DFT results

Y2In2AlN5 (space group R-3m)
functional: MACE-MPA-0 (machine-learned potential)
Voigt–Reuss–Hill shear modulus: 75.87 GPa
Hill-averaged Young's modulus: 197.1 GPa
elastic stiffness constant C11: 272.4 GPa
elastic stiffness constant C12: 133.7 GPa
elastic stiffness constant C13: 80.31 GPa
elastic stiffness constant C33: 339.3 GPa

B2 CoGa, biaxially strained by +1% in the (111) plane
functional: r2SCAN
remark: without LO-TO splitting
highest Γ-point phonon frequency: 251 cm^-1

In2Al2P3As (space group P-4m2), +3% uniaxial strain along [110], other dimensions held
functional: GFN1-xTB (tight binding)
strain energy Es: 6.130 meV atom⁻¹
uniaxial stress (+ tensile, − compressive): 2.699 GPa

trigonal Zr2S (space group P-3m1)
functional: r2SCAN
remark: without LO-TO splitting
highest Γ-point phonon frequency: 357 cm^-1

rhombohedral CdAlAsSe (space group R3m), biaxially strained by -2% in the (0001) plane
functional: HSE06
calculated band gap: 1.95 eV

tetragonal PtAu4 (space group I4/m), biaxially strained by -1.5% in the (100) plane
functional: HSE06
DOS within ~0.2 eV of EF: 0.264 states/eV per atom
strain energy Es: 3.705 meV atom⁻¹
half-trace of the in-plane stress tensor (compression negative): -2.285 GPa

tetragonal Ca4ZnSe5 (space group I-4m2)
functional: HSE06
calculated Eg^dir: 2.991 eV

trigonal Hf2ZrVN4 (space group P3m1)
functional: WC
remark: doubtful: it includes the strain energy of another functional's geometry
E_form: -1.60 eV atom⁻¹